A surface Co atom (bonded to 9 Co, and to Ta of the adsorbate; 0.1 Å below the adsorbate-free surface's top heavy atom) beside intact adsorbed TaCl5 on adsorbate-free Co (0001) facet (surface coverage 1.19 nm⁻²) was studied in RPBE ΔSCF on r2SCAN+rVV10 geometries (remark: its lab check passed, but had no case like this; about the mean of a spin-split line), where its Co 2p3/2 core-level shift with respect to the substrate line equals 0.01 eV.